Compound  Case  Functional  Remark  Result
CH₃C(O)₂CHC(CH₃)O* dissociation to acac* and O* on Rh(211)  acac: acetylacetonate  harmonic transition-state theory on r2SCAN+rVV10//rev-vdW-DF2  the same calculation in rev-vdW-DF2 missed its lab check on barriers; the slab's lower magnetic state isn't used  log10 k_fwd (s⁻¹) at 200 °C 7.4; log10 k_fwd (s⁻¹) at 300 °C 8.4; log10 k_fwd (s⁻¹) at 400 °C 9.1; log10 kb (s⁻¹ per site, unit coverages) at 300 °C 0.9
solid Ga(C8H20N3)H2 (C8H20N3 has SMILES CN(C)CC[N-]CCN(C)C)  molecular crystal, space group Pbcn, 4 formula units per primitive cell  r2SCAN-D4//rev-vdW-DF2  the same calculation in rev-vdW-DF2 missed its lab check on differences between like compounds  magnitude of the static lattice energy (vibrations neglected) 82.2 kJ mol⁻¹; heat of sublimation at 298 K (approximated as static energy − 2RT) 77.3 kJ mol⁻¹; D4 vdW part of the vibrationless sublimation energy 51.2 kJ mol⁻¹
bare (101) surface of anatase TiO₂  ordered monolayer of the alcohol C18H38O (R-OH → RO* + H*, R = octadecyl, H* on a surface anion), packing density 3.45 molecules/nm², 2 per supercell  rev-vdW-DF2  not checked against measurements; protons moved, so the layer isn't quite the equation's product  grafting energy per molecule from the vapour onto the ungrafted surface (favourable when negative) -2.41 eV; SAM formation energy per area vs the unfunctionalized surface and gas-phase precursor (favorable when negative) -8.3 eV/nm²
gas-phase dissociative ionization e⁻ + SiCpCl2 → SiCl2 + Cp⁺ + 2 e⁻  -  r2SCAN-D4//ωB97X-D3(BJ)  not checked against measurements  0 K thermochemical threshold energy 9.60 eV
third intermediate in the aqueous cleavage of the Si-N bond of Si(SiH3)(NH2)2-NHSiH3 (a cluster model of silicon-rich nitride) by acid hydrolysis with H3O⁺  3 further explicit waters, etchant at 1 mol/L, associative path; at this point: adduct  ωB97M-V/SMD//B3LYP-D4  -  Si–N(leaving group) Wiberg bond index 0.40; IAO net charge q(Si) of the central atom 1.38 e; IAO atomic charge on the departing N atom -0.93 e; new-bond Si–O Wiberg index 0.74
a free-standing (011) film of 3 cation layers cut from polar orthorhombic (Pca21) Hf0.5Zr0.5O2  polar axis c, Hf and Zr in alternate planes, bare, faces named by its polarization as cut  r2SCAN on r2SCAN+rVV10 geometries  not checked against measurements  energy of the parent bulk crystal relative to the bulk monoclinic (P21/c) phase 54.6 meV per cation
gas-phase dissociative electron attachment e⁻ + AsHMe → AsH + CH3⁻  -  ωB97M-V//ωB97X-D3(BJ)  not checked against measurements  0 K thermochemical threshold energy 2.46 eV
amorphous Al₂O₃ with 7.2 OH/nm²  iodoethane adsorbed, simulation cell cross-section 1.11 nm²  transition-state theory on r2SCAN+rVV10  not checked against measurements; one patch of a glass that a learned potential made; the slab has a lower form  Arrhenius activation energy of molecular desorption at 250 °C 0.55 eV; log10 of the prefactor of molecular desorption in s⁻¹ at 250 °C 16.4; log10 of the first-order rate constant for molecular desorption in s⁻¹ at 150 °C 9.9; log10 of the first-order rate constant for molecular desorption in s⁻¹ at 250 °C 11.2; log10 of the first-order rate constant for molecular desorption in s⁻¹ at 350 °C 12.0; log10 of the first-order rate constant for molecular desorption in s⁻¹ at 450 °C 12.6